First-principles data

## Pt2NiCuAl6 in Cm, (010) surface, 8.3 Å film
HSE06 results
remark: doubtful
average DOS within approximately ±0.2 eV of the Fermi level: 0.294 states/eV per atom

## Pt₄Ru₅ in I4/mmm, tetragonal, (100) surface, d_slab = 8.1 Å
HISS results
average DOS within approximately ±0.2 eV of the Fermi level: 0.663 states/eV per atom

## IrRu₃ in P6₃/mmc, hexagonal, (10-10) surface, d_slab = 9.3 Å
HSE06 results
remark: doubtful
average DOS within approximately ±0.2 eV of the Fermi level: 0.862 states/eV per atom

## Ba2SnBi2 in Immm
MGGAC results
average DOS within approximately ±0.2 eV of the Fermi level: 0.344 states/eV per atom

## IrSrSi in P4/nmm, tetragonal, (100) surface, d_slab = 8.2 Å
r²SCAN results
average DOS within approximately ±0.2 eV of the Fermi level: 0.544 states/eV per atom

## CuNiSc in I4mm, tetragonal, (110) surface, d_slab = 4.5 Å
HSE06 results
remark: doubtful
average DOS within approximately ±0.2 eV of the Fermi level: 0.294 states/eV per atom

## Ag₃Au₂, (0001) thin film, ≈12-Å-thick layer, film plane {111} in the underlying cubic frame
HSE06 results
average DOS within approximately ±0.2 eV of the Fermi level: 0.234 states/eV per atom

## YScAuAg, (110) film, about 10 Å thick
LDA results
average DOS within approximately ±0.2 eV of the Fermi level: 0.913 states/eV per atom

## Sc3Au2CuZn3 in P-62m, (10-10) surface, 18.2 Å film
r2SCAN+SOC results
average DOS within approximately ±0.2 eV of the Fermi level: 0.671 states/eV per atom

## ScPt2In, (110) film, about 7 Å thick, with Al for the outermost In
HSE12s+SOC results
remark: doubtful
average DOS within approximately ±0.2 eV of the Fermi level: 0.319 states/eV per atom

## TiAu3Zn2 in P4/mmm
LDA results
average DOS within approximately ±0.2 eV of the Fermi level: 0.697 states/eV per atom
largest atomic spin magnetic moment: 0.001 μB

## AlCuNiTi, (110) thin film, roughly 8 Å in thickness, outermost Al sites occupied by Co
r²SCAN results
remark: doubtful
average DOS within approximately ±0.2 eV of the Fermi level: 0.661 states/eV per atom
spin polarisation in the vicinity of the Fermi level: -23.42 %
largest atomic spin magnetic moment: 1.766 μB